DFT results

We ran r2SCAN with the RPA's correction on V_Pd[0] in Heusler ScPd2Sn and found that its energy of a vacancy of Pd with the RPA's correction is 1.39 eV.

When V_Pd[0] in Pd3Ga [P63/mmc] is calculated with r2SCAN with the RPA's correction, the energy of a vacancy of Pd with the RPA's correction is 0.88 eV.

When V_Pd[0] in TiTaPd6 [P63/mmc] is calculated with r2SCAN with the RPA's correction, the energy of a vacancy of Pd with the RPA's correction is 2.45 eV.

We ran r2SCAN with the RPA's correction on V_Pd[0] in B2 MgPd and found that its energy of a vacancy of Pd with the RPA's correction is 1.66 eV.